Computed values

1. Li2Sr8O(O2)8 (space group I4/mmm): PBEsol, on the structure from r2SCAN electronic dielectric constant calculated with PBEsol 3.36
2. BaPb3Fe2Nb2O12 (space group P4_2nm): PBEsol, on the structure from r2SCAN+U electronic dielectric constant calculated with PBEsol 7.74
3. Ag2TeCl6 (space group P-31m): PBEsol, on the structure from r2SCAN+rVV10 electronic dielectric constant calculated with PBEsol 6.95